{"formula": "Ti2Cu7", "sg": "Fmmm", "xc": "r²SCAN", "lowest Γ-point phonon frequency excluding acoustic modes (imaginary reported as negative) [1/cm]": 77.00}
{"formula": "rhombohedral LiVSe2", "sg": "R3m", "xc": "PET-OMAD-S (machine-learned potential)", "volume per atom [Å^3/atom]": 16}
{"formula": "ilmenite-type zinc metatitanate", "case": "ε_[0001] = +1%, uniaxial", "xc": "DD-RSH-CAM", "calculated bandgap energy [eV]": 6.0, "experiment": "unstrained ZnTiO3 (R-3): band gap = 3.1 eV"}
{"formula": "trigonal LaNaSeSO8", "sg": "P3m1", "xc": "TM", "remark": "doubtful", "reciprocal of the direction-averaged inverse hole effective mass [m_e]": 2.533}